{"compound": "Li₅TaO₅", "space_group": "C2/m", "method": "LAK", "remark": "doubtful", "electron effective mass [electron masses]": 1.01}
{"compound": "WMo₅", "space_group": "C2/m", "system": "biaxially strained by +2% in the (100) plane", "method": "EAM (force field)", "volume [Å³ per atom]": 16.1}